Simulation summary

Task: estimate the r2SCAN+rVV10 result for C<sub>13</sub>H<sub>32</sub>Br<sub>2</sub>N<sub>2</sub>O<sub>2</sub> [P1, triclinic].
Answer: average atomic basin volume of carbon from Bader analysis 8.4 Å3, average atomic basin volume of hydrogen from Bader analysis 5.5 Å3, average atomic basin volume of oxygen from Bader analysis 20.2 Å3, average atomic basin volume of nitrogen from Bader analysis 7.2 Å3 and average atomic basin volume of bromine from Bader analysis 40.5 Å3

Task: estimate the r2SCAN shifted to the HSE06 gap result for NaEr(PO4)F [C2/m].
Answer: RI at 589 nm (vibration direction 47° from a) 1.64, refractive index for 589 nm light polarised parallel to the b-axis 1.65 and n (λ = 589 nm, E at 31° to c) 1.67

Q: What does r2SCAN+rVV10 give for Ta<sub>3</sub>Te<sub>2</sub> [I4/mmm, tetragonal]?
A: The imaginary part of the interband dielectric function at 3 eV is 13 and the imaginary part of the interband dielectric function at 5 eV is 13.

Q: What does r2SCAN give for Sc<sub>2</sub>Mn<sub>3</sub>Fe [Cmcm, orthorhombic]?
A: The net magnetization is 0.58 Bohr magnetons per atom.

Q: What does r2SCAN give for RhPdAgIn [F-43m, cubic]?
A: The volume-normalised absorption cross-section of a small spherical particle in water over 400–700 nm is 20 μm²/μm³ and the volume-normalised absorption cross-section of a small spherical particle in water over 700–1350 nm is 5.9 μm²/μm³.

Task: estimate the r2SCAN+rVV10 result for SrCuSb [I41md].
Answer: plasma frequency ω<sub>p</sub> 0.85 eV, rms Fermi velocity ⟨v_F²⟩^(1/2) 1.99 ×10⁵ m/s, figure of merit ρ<sub>0λ</sub> 149 ×10⁻¹⁶ Ω m², minimum unscreened plasma frequency 0.45 eV, highest plasma frequency ω<sub>p</sub> in any direction 0.99 eV and ρλ product along the best axis 111 ×10⁻¹⁶ Ω m²

Task: estimate the r2SCAN result for Ag<sub>2</sub>TiGeO<sub>5</sub> [Cmc2<sub>1</sub>, orthorhombic].
Answer: average atomic basin volume of silver from Bader analysis 18.1 Å3, average atomic basin volume of titanium from Bader analysis 7.0 Å3, average atomic basin volume of germanium from Bader analysis 6.9 Å3 and average atomic basin volume of oxygen from Bader analysis 12.5 Å3

Q: What does r2SCAN give for Y<sub>4</sub>AlGe<sub>3</sub> [Pmm2, orthorhombic]?
A: The minimum Al–Ge interatomic distance is 2.60 Å, the closest Ge–Ge contact distance is 2.68 Å and the minimum Y–Ge interatomic distance is 2.96 Å.